Calculated properties

1. Rb3Nb2S11 (C2/c): PBEsol mean distance between the Rb site and its first-shell neighbors 3.569 angstrom